Simulation summary

KZnAs (#194), temperature: 300, doping: 20 / r2SCAN's bands with HSE06's correction to the gap (with spin-orbit coupling) / computed band gap with SOC (negative for band overlap): 1.08 eV